Simulation summary

With PBEsol, we obtain for a slab cut parallel to the (100) plane of TiPt$_8$ (around 8 angstroms thick, outermost platinum swapped out for nickel) an average DOS within approximately ±0.2 eV of the Fermi level of 1.381 states/eV per atom, a spin polarization near the Fermi level of -41.01 % and a largest single-site spin moment (m$_{max}$) of 0.648 μ_B.
Calculations on PdAu$_3$Cu$_2$In$_3$ (P$\bar{6}$2m) with HSE06 yield an average DOS within approximately ±0.4 eV of the Fermi level of 0.293 states/eV per atom.
Calculations on a sheet of In3Ga3S2Te4 (Cm) (3 layers) with rVV10 yield a harmonic average of the effective mass of holes over crystal directions of 1.126 m₀.
With LDA, we obtain for RbKCaH$_4$(100) (I4mm) (d$_{slab}$ = 8.8 Å) an EA of 1.14 eV.
Calculations on a substitutional Si impurity at the C site (site 3 of 4) in HfTa$_5$C$_6$ (P4/mmm) (1 out of 24) with r2SCAN yield an average DOS within approximately ±0.4 eV of the Fermi level of 0.289 states/eV per atom.
Calculations on a neutral O interstitial defect in Sc$_3$PTe (P$\bar{1}$) (cell size N$_{atoms}$ = 30) with r2SCAN yield a max. displacement of host atoms of 0.193 Å.
With r2SCAN, we obtain for Mg$_3$Pd(11$\bar{2}$0) (P6$_3$/mmc) (d$_{slab}$ = 11.5 Å) (remark: doubtful) an average DOS within approximately ±0.2 eV of the Fermi level of 0.499 states/eV per atom.
Calculations on the (11-20) surface of Co2Al5 (R-3m) (6.9 Å film) with PBEsol yield a total magnetic moment per atom of 0.25 μB/atom.
Calculations on LiNbO3-type ZnGeO$_3$ with r2SCAN yield a volume of 9.5 Å^3/atom.
With PBEsol, we obtain for Ti$_3$Co$_2$(110) (P4/mmm) (d$_{slab}$ = 4.2 Å) (remark: doubtful: two programs disagree under PBEsol) a total magnetic moment per atom of 0.00 μB/atom.
With HSE06, we obtain for GdLa$_2$O$_3$(10$\bar{1}$0) (P$\bar{3}$m1) (d$_{slab}$ = 12.2 Å) an average DOS within approximately ±0.2 eV of the Fermi level of 0.323 states/eV per atom and a spin polarization near the Fermi level of -5.50 %.
With PBEsol, we obtain for CsCl-type ThSb(110) (d$_{slab}$ = 16.2 Å) a vacuum work function of 3.62 eV.
Calculations on a sheet of YFeF6 with HSE12 yield an EA of 5.00 eV.
Calculations on CaLaZn(100) (I4mm) (d$_{slab}$ = 5.4 Å) with r2SCAN+SOC (remark: doubtful: it includes the strain energy of another functional's geometry) yield a surface energy per unit area of 0.88 J m⁻².
With WC, we obtain for C$_2$SiGe$_5$ (Pm) (remark: doubtful: it includes the strain energy of another functional's geometry) a mixing enthalpy with respect to Pmmn CSi$_3$ and Pmmn CGe$_3$ of 4.616 meV/atom.
Calculations on La$_2$ScTiO$_6$ (P2$_1$/c) with HSE06 yield a volume of 12.9 Å^3/atom.